DFT-r2SCAN gives HfAgSi in P6̄m2 a formation energy from the elements of -0.22 eV/atom. DFT-r2SCAN predicts that MgRuSi in P4/nmm has a formation energy from the elements of -0.51 eV/atom. DFT-r2SCAN gives Ta₂SiC in P6₃/mmc a formation energy from the elements of -0.57 eV/atom. r2SCAN+rVV10 gives CsUTe₂Cl in P2₁/m a formation energy from the elements of -1.48 eV/atom. r2SCAN+rVV10 gives CsRb₂SbCl₆ in R3 a formation energy from the elements of -1.82 eV/atom. DFT-r2SCAN gives FeCo2InN in P4/mmm a formation energy from the elements of 0.01 eV/atom. DFT-r2SCAN predicts that Y₈MnIn₃ in P6₃mc has a formation energy from the elements of -0.38 eV/atom. DFT-r2SCAN predicts that Ba₂Sr₃Mg₃ in Immm has a formation energy from the elements of 0.00 eV/atom. DFT-r2SCAN gives Co₂NiPt in Pmm2 a formation energy from the elements of -0.04 eV/atom. r2SCAN+rVV10 gives CsTlPb₂Sb₂ in P3̄m1 a formation energy from the elements of -0.25 eV/atom. r2SCAN+rVV10 gives PuSeI in Pmmn a formation energy from the elements of -1.66 eV/atom. r2SCAN+rVV10 gives EuSn₂P₂ in R3̄m a formation energy from the elements of -0.65 eV/atom. DFT-r2SCAN gives Ir₆Al₂B in Fm3̄m a formation energy from the elements of -0.44 eV/atom. r2SCAN+rVV10 predicts that Na₂Cu₂PuTe₄ in C2/m has a formation energy from the elements of -0.81 eV/atom. DFT-r2SCAN predicts that GdMg₂Cu₉ in P6₃/mmc has a formation energy from the elements of -0.16 eV/atom. DFT-r2SCAN gives ordered Hf₀.₅Ti₀.₅Fe in Cmcm a formation energy from the elements of -0.14 eV/atom. r2SCAN+U+rVV10 gives Mn₂IrBr₈ in C2/m a formation energy from the elements of -0.81 eV/atom. DFT-r2SCAN predicts that CaAg2GaS4 in I-42m has a formation energy from the elements of -0.90 eV/atom. DFT-r2SCAN gives Ta₃WRu in Cmcm a formation energy from the elements of -0.30 eV/atom. r2SCAN+rVV10 gives PaHBr₂ in R3m a formation energy from the elements of -1.28 eV/atom. DFT-r2SCAN gives Ca₂ScRh₇As₃ in I4̄m2 a formation energy from the elements of -0.79 eV/atom. DFT-r2SCAN gives Er₃SiO₄(SeO₃)₂F in Pnna a formation energy from the elements of -2.86 eV/atom. DFT-r2SCAN gives Ac2Mn2S5 in C2/m a formation energy from the elements of -1.90 eV/atom. r2SCAN+U predicts that Ra4GdMn3O12 in R-3m has a formation energy from the elements of -2.63 eV/atom.